Simulation summary

With DD-PBE0 on HSE06 geometries, we obtain for F on O's site in monoclinic ZrO2 (space group P21/c) (charge 0, spin 1/2, on the O site with 3 Zr at a mean 2.09 Å, about C1 symmetry, nucleus: Zr with 6 O at 2.09 to 2.29 Å and 1 F at 2.22 Å, with the most spin) (remark: hardly checked against measurements for such a metal; much of the isotropic part may be the PAW potential's error; the isotropic part is numerically unsure by about 3 MHz; the orbital term is left out, and may be large; the isotropic part lacks core polarization) a ⁹¹Zr isotropic hyperfine coupling constant of 62.6 MHz.